1. AgBO2 (C2/m): PBEsol average distance d_avg from Ag to the 2 nearest atoms 2.145 Å
2. CsAg2Cl2I (P21/m): r2SCAN average distance d_avg from Ag to the 2 nearest atoms 2.613 Å
3. Ag2Ba2O3 (C2/m): r2SCAN average distance d_avg from Ag to the 2 nearest atoms 2.030 Å
4. Ag3LiCs2Cl4I2 (P1): r2SCAN average distance d_avg from Ag to the 2 nearest atoms 2.603 Å
5. AuAg2LiNa2C6 (C2): r2SCAN average distance d_avg from Ag to the 2 nearest atoms 2.034 Å